First-principles data

amorphous InGaZnO4 (cooled at 3 K/ps), O atom (bonded to 1 Ga and 2 Zn; 2.99 Å from the defect) at an O vacancy (charge 0; the missing O was bonded to 1 Ga and 3 Zn; nearest metals Ga at 1.6 Å, Zn at 1.8 Å, Zn at 1.8 Å, Zn at 3.1 Å and Ga at 3.4 Å) / LAK on r²SCAN geometries (remark: such values missed their lab check; a learned potential made the glass) / quadrupole coupling C_Q of ¹⁷O 4.86 MHz